We ran a mean-field microkinetic model on RPBE//rev-vdW-DF2 (worse than guessing on published processes) on molybdenum thermal ALD on the Mo(110) surface by alternating MoBr4 and HCHO pulses (doses: 10 Pa for 2 s then 100 Pa for 10 s, with 5 s purges) (remark: this model missed its lab check; saturation is unsure, as dense layers rebuild the surface; no growth of Mo, with solid C favoured; that may be false, as this functional puts deposition too far uphill) and found that its net Mo growth per cycle (300 °C) is 0.00 atoms/nm² and its net Mo growth per cycle (400 °C) is 0.00 atoms/nm². When thermal ALD of MoSi2 on Si-terminated tetragonal MoSi2(112) from Mo((CH3)3CN)2(N(CH3)2)2, then SiHCl3, then H2 (doses: 10 Pa for 2 s then 100 Pa for 10 s then 100 Pa for 10 s, with 5 s purges) is calculated with a mean-field microkinetic model on RPBE//rev-vdW-DF2 (worse than guessing on published processes) (remark: this model missed its lab check; growth from the precursor alone may be false; the model has no sink for the precursor's carbon, so any that stays limits growth; some by-products' volatility is assumed; saturation is unsure, as dense layers rebuild the surface; no growth of MoSi2; that may be false, as this functional puts deposition too far uphill), the net Mo growth per cycle (400 °C) is 0.00 atoms/nm² and the net Si growth per cycle (400 °C) is 0.00 atoms/nm².